Calculated properties

According to Meep, on r2SCAN with the gap of HSE06, NaLiYScSeS₃ [R3m] has a wire grid's extinction ratio at 193 nm of 53.3 dB and a wire grid's transmittance at 193 nm of 28 %.